Within DFT-LDA, polar orthorhombic (Pca21) Hf0.25Zr0.75O2 with Gd on 6.25% of the cation sites and compensating vacancies on 1.56% of the O sites (stress-free, one quasi-random Zr23Hf7Gd2O63 cell) (remark: not checked against measurements) is found to have a mean optical permittivity of 5.35.
Within HSE06 on r²SCAN geometries, a Zn atom (bonded to 4 O; 3.07 Å from the defect) at an O vacancy (charge 0; the missing O was bonded to 1 Ga and 2 Zn; nearest metals Ga at 1.4 Å, Zn at 1.5 Å, Zn at 2.1 Å, Zn at 3.1 Å and In at 3.5 Å) in amorphous 2:1:3 indium-gallium-zinc oxide (remark: such values missed their lab check; a learned potential made the glass) is found to have a quadrupole coupling C_Q of ⁶⁷Zn of 31.4 MHz.
the reaction CH3CH(CH3)OH* → CH3CH(CH2)OH* + H* on Rh(111) precovered with 1.9 (MeCp) per nm² (1.57 nm² cell) was studied in harmonic transition-state theory on RPBE//rev-vdW-DF2 (remark: any barrier to entering the layer is left out; may be too fast, as any rise to the separated fragments isn't counted), where its log10 of the reaction probability per collision from the gas (300 °C, if the layer doesn't block it) equals -16.5.
Within PBEsol on HSE06 geometries, the aluminum–lanthanum complex (Al<sub>Hf</sub>–La<sub>Hf</sub>) in monoclinic HfO<sub>2</sub> in P2<sub>1</sub>/c (charge -1, spin 1/2, about C1 symmetry, nucleus: Al with 6 O at 1.85 to 2.22 Å, part of the defect, 1.87 Å from the atom with the most spin) (remark: this charge is never the stable one) is found to have a quadrupole coupling eQVzz/h of ²⁷Al of -4.34 MHz and a net spin on the atom (in its Voronoi cell) of -0.003 electrons.
Within r²SCAN+rVV10, the reaction Si-O + H2 → Si-H + H-O of one molecule with one Si-O bond in amorphous SiO2 of ordinary density, built by bond switching (at one 1.64 Å bond picked for a low transition state, with the attacked Si bonded to 4 O, and the leaving O to 2 Si at an angle of 129° to the bond, before the molecule comes) (remark: the glass is a bond-switching model) is found to have a Bader charge of the attacked Si of 3.26 e and a Bader charge of the leaving O of -1.63 e.
hydrogen transfer from CH<sub>3</sub>CHC* to the Sc/Si-terminated ScSi(010) surface (c < a < b axis convention) to give CH<sub>2</sub>CHC* and H* was studied in r²SCAN+rVV10//rev-vdW-DF2 (remark: the same calculation in rev-vdW-DF2 missed its lab check), where its activation barrier from the adsorbed reactant equals 0.94 eV.
The etch step (*Ge)(*GeH)2GeH + CF2(g) → (*Ge)(*GeH)GeH-CF2-*GeH (CF2 inserting into the Ge-Ge chain bond) on Ge(110), with one H on each top Ge atom (1.36 nm² cell) was studied in r²SCAN+rVV10 (remark: this method missed its lab check on barriers; a barrierless path may exist), where its activation barrier (from the adsorbed state) equals 0.63 eV, its transition-state energy (relative to the separated reactants) equals 0.47 eV, its reverse barrier equals 1.77 eV and its overall barrier (largest rise from any state to a later one) equals 0.63 eV.
Within r2SCAN meta-GGA, an O atom (bonded to 3 Ga; 3.53 Å from the defect) at an O vacancy with one H 4.0 Å away (charge +1; as H on metal; the missing O was bonded to 3 Ga; the metals nearest to the vacant site are Ga at 1.7 Å, Ga at 2.1 Å, Ga at 2.4 Å, Ga at 3.0 Å and Ga at 3.4 Å) in amorphous gallium zinc oxide with an atomic Ga:Zn ratio of 5:1 (remark: such values missed their lab check; a learned potential made the glass; includes a lasting rearrangement of the glass) is found to have a quadrupole coupling C_Q of ¹⁷O of 5.85 MHz and a field-gradient asymmetry η of 0.29.
Within HSE06 on r²SCAN geometries, an O atom (bonded to 1 Ga and 2 Zn; 3.77 Å from the defect) at interstitial H (charge +1; as a hydroxyl; nearest metals Ga at 2.4 Å, Zn at 2.4 Å, Zn at 2.5 Å, Ga at 2.6 Å and Zn at 2.7 Å) in amorphous gallium zinc oxide with an atomic Ga:Zn ratio of 1:5 (remark: such values missed their lab check; a learned potential made the glass) is found to have a quadrupole coupling C_Q of ¹⁷O of 4.48 MHz.
Within RPBE//rev-vdW-DF2, the dissociation of adsorbed C<sub>2</sub>H<sub>6</sub> into adsorbed C<sub>2</sub>H<sub>5</sub> and H on the Al/Ru-terminated RuAl(110) surface (remark: the reactant is unbound in this method, so this means little) is found to have an activation barrier from the adsorbed reactant of 0.72 eV.
the wet-etch step in which aqueous HF<sub>2</sub>⁻ breaks the Mo-O bond of the MoO<sub>3</sub> cluster model MoO<sub>2</sub>(OH)-OMoO<sub>2</sub>OH (1 further explicit water, etchant at 1 mol/L, a path on which the metal first binds the new group) was studied in ωB97M-V/C-PCM//B3LYP-D4 (remark: this method missed its lab check; includes the metal's uptake of water; the metal may hold too few waters; with so few waters the separated reactants lie too high, so the etchant seems too reactive; forms with a further bridge, which can be much lower, were left out), where its Gibbs energy of the reactant complex relative to the separated reactants (25 °C) equals -21.8 kJ/mol, its Gibbs energy of the first transition state relative to the separated reactants (Mo-F forms and H transfer, 25 °C) equals -11.0 kJ/mol, its Gibbs energy of the first intermediate relative to the separated reactants (with the bond whole and a new group other than water on the metal, 25 °C) equals -63.7 kJ/mol, its Gibbs energy of the second transition state relative to the separated reactants (Mo-F forms and H transfer, 25 °C) equals -54.7 kJ/mol, its Gibbs energy of the second intermediate relative to the separated reactants (with the bond whole and a new group other than water on the metal, 25 °C) equals -72.5 kJ/mol and its Gibbs energy of the third transition state relative to the separated reactants (Mo-O breaks and H transfer, 25 °C) equals -40.8 kJ/mol.
Within r²SCAN ΔSCF, the boron–titanium complex (B<sub>Mg</sub>–Ti<sub>Mg</sub>) in MgO (charge +3, atom: O with 1 Ti at 1.92 Å and 4 Mg at 2.07 to 2.20 Å, 1.9 Å from the defect) (remark: such values missed their lab check) is found to have a core-level O 1s binding-energy shift (relative to the perfect crystal) of 1.29 eV, an initial-state part of the O 1s shift (relative to the perfect crystal) of 1.84 eV and a final-state (screening) part of the O 1s shift (relative to the perfect crystal) of -0.55 eV.
(101) cleavage of NbAl<sub>3</sub> in I4/mmm (D022 structure, cut between atomic planes 0.87 Å apart, with Al outermost on both sides) was studied in RPBE on rescaled r²SCAN geometries (remark: not checked against measurements; may be of another magnetic state), where its relaxed work of separation (both faces together, in the 1×1 cell) equals 3.99 J/m², its rigid work of separation (both faces together, unrelaxed) equals 4.10 J/m² and its peak traction (in rigid separation, estimated at r2SCAN's peak opening) equals 24.6 GPa.
Within PBEsol ΔSCF on r²SCAN+rVV10 geometries, a C atom (in a molecule with no bond to the surface; bonded to 3 H and Si; one of 6 alike) of intact adsorbed SiMe3(NHSiMe3) on clean Ir(111) (coverage 0.98 per nm²) (remark: not checked against measurements; at best metastable, as a reacted form is lower; the hole is probably overscreened in this small cell) is found to have a core-level C 1s binding-energy shift (relative to C bonded to 3 H and Si in gaseous SiMe3(NHSiMe3), after adding the adsorbate-free surface's work function) of -0.20 eV.
Ga on Hf's site next to Ga on Hf's site in HfZrO4 in Pc (polar orthorhombic phase, Hf and Zr in alternate (001) planes, charge -1, spin 1/2, about C1 symmetry, nucleus: O with 1 Hf at 2.04 Å, 1 Ga at 2.16 Å, 1 Zr at 2.16 Å and 1 O at 2.27 Å, 2.27 Å from the atom with the most spin) was studied in r²SCAN on HSE06 geometries (remark: this charge is never the stable one), where its quadrupole coupling eQVzz/h of ¹⁷O equals -3.61 MHz and its net spin on the atom (in its Voronoi cell) equals 0.276 electrons.
Interstitial phosphorus (P<sub>i</sub>) diffusion in MoN in Pnma (at rest P takes a site of N and pushes that atom out, at the highest saddle for diffusion in three dimensions, P next to 1 N, host Mo displaced off the lattice sites) was studied in r2SCAN meta-GGA, where its Bader charge of P equals 0.50 e and its Bader volume of P equals 10.7 Å³.